Simulation summary

Crystal  Space group  Theory  E_f [eV/atom]
Bi₃CdCsMg₃  Pmm2, #25  r2SCAN meta-GGA  -0.4